Computed values

Crystal; Symmetry; Case; Method; Result
CBrN; Pmmn; -; LDA; electron band mass 0.71 m₀
Ni2Cu5; R-3m; -; EAM (force field); atomic volume 11.6 Å3/atom
C9H7P3; P-1; biaxially strained by -1% in the (001) plane; DD-RSH-CAM; calculated energy gap 2.69 eV
Fe4SnC2Se; P-6m2; -; r2SCAN; atomic volume 12.0 Å3/atom